Calculated properties

A neutral Ca-site vacancy (VCa) in Al₄Ca₂Ga₃Mg [No. 115] (30-atom supercell, elemental reference states) was studied in r2SCAN+rVV10+SOC (remark: doubtful: it includes the strain energy of another functional's geometry), where its E_f equals 2.65 eV.